Simulation summary

- EuPb3 (space group Pm-3m): DFT (r2SCAN) formation energy -0.49 eV per atom [expt.: formation enthalpy -41.94 kcal/mol (AuCu3 type, 298 K, DTA)]
- (H3O)VF6 (space group P-1): r²SCAN+rVV10 shifted to the HSE06 gap refractive index at 589 nm (at 39° from a) 1.71, refractive index at 589 nm (at 36° from c) 1.73, refractive index at 589 nm (at 10° from b) 1.74
- Sr3Ce(CO3)3(PO4) (space group R3m): r²SCAN+U electron density of states mass 24 m_e, effective density of conduction states at 300 K 2.9e+21 per cm³, distance to the next conduction band of its spin 0.03 eV, distance to the conduction bottom of the other spin 0.89 eV, hole density of states mass 26 m_e, effective density of valence states at 300 K 3.4e+21 per cm³
- KGeH3 (space group Pnma): DFT (r2SCAN) energy above hull 0.0 meV/atom, cohesive energy 2.53 eV/atom, density 2.28 g/cm³
- Ti6Au2ON (space group Fm-3m): DFT (r2SCAN) colour CIELAB (L*) 80, colour CIELAB (a*) -7, colour CIELAB (b*) 7, colour CIELAB (C*) 10
- HgF (space group I4/mmm): r²SCAN+rVV10 mean Bader charge (Hg) 0.71 e, mean Bader charge (F) -0.71 e
- ordered Cs0.5K0.5I (space group R-3m): r²SCAN shifted to the HSE06 gap+SOC refractive index at 589 nm (across c) 1.75, refractive index at 589 nm (along c) 1.76
- LaHCl2 (space group R3m): r²SCAN+rVV10 quadrupole coupling size (H) 0.029 MHz, highest NQR line (H) 0.022 MHz
- Fe4Pt5Au (space group P4/mmm): DFT (r2SCAN) states at the Fermi level 0.63 per eV per atom
- Ca3CuIn3Si2 (space group P-62m): DFT (r2SCAN) (remark: metallic, and in good metals electrons carry most of the heat) bulk over shear modulus 1.38, longitudinal sound speed 4.90 km/s, transverse sound speed 2.98 km/s, mean sound speed 3.29 km/s, Debye temperature 347 K, minimum lattice thermal conductivity 0.76 W/(m K)
- BaInBi3 (space group Pmn21): r²SCAN+rVV10 absorption of a small sphere in water (400 to 700 nm) 15 μm²/μm³, absorption of a small sphere in water (700 to 1350 nm) 5.6 μm²/μm³
- Ta2C (space group P-31m): DFT (r2SCAN) states at the Fermi level per eV per atom of its element (Ta 5d) 0.41, states at the Fermi level per eV per atom of its element (C 2p) 0.066